Simulation summary

| compound | space group | case | method | remark | result |
|---|---|---|---|---|---|
| In2AlAs3 | #9 | +1% isotropic strain within the (010) plane | PBEsol | - | lattice constant a 7.350 Å; lattice constant b 12.54 Å; lattice constant c 7.350 Å; density 5.005 g/cm³; mean distance to the nearest neighbour 2.526 Å; shortest distance from As to its first shell of neighbours 2.465 Å |
| ScAlO3 | R32 | - | PBE | doubtful | mean electron effective mass 1.91 m_e |